According to GGA-PBE, Ag2H2OS (space group Pm) (remark: doubtful: so small a gap may close between the k-points) has a calculated band gap E_g of 0.08 eV.